When WNb12Ta3Cu16O48 (#5) is calculated with DFT-r2SCAN, the bulk modulus B is 54 GPa.

When Sn2(AsO4)(PO4)(OH)2·2H2O (#1) is calculated with DFT-r2SCAN, the bulk modulus B is 42 GPa.

When TiMn2O6 (#136) is calculated with r²SCAN+U, the bulk modulus B is 241 GPa.

We ran DFT-r2SCAN on Tl4Au2Ca5 (#55) and found that its bulk modulus B is 42 GPa.

We ran r²SCAN+U on SnFeLiO4 (#62) and found that its bulk modulus B is 114 GPa.

When PaNaO3 (#148) is calculated with DFT-r2SCAN, the bulk modulus B is 60 GPa.

We ran DFT-r2SCAN on Ti2Ga5Ge (P-4m2) and found that its bulk modulus B is 113 GPa.

When Zr6ON (R32) is calculated with DFT-r2SCAN, the bulk modulus B is 139 GPa.

We ran DFT-r2SCAN on Cu3As (#221) and found that its bulk modulus B is 139 GPa.

When ReW5NaAsTe7 (#1) is calculated with DFT-r2SCAN, the bulk modulus B is 45 GPa.

We ran DFT-r2SCAN on TaSiAs (#62) and found that its bulk modulus B is 165 GPa.

When Fe23B6 (#65) is calculated with DFT-r2SCAN, the bulk modulus B is 197 GPa.